{"compound": "fluorite-type Al2Pt", "space_group": "Fm-3m", "method": "r2SCAN meta-GGA", "line resistivity at 8 nm linewidth and 300 K (square cross-section, r2SCAN) [μΩ cm]": 17.1}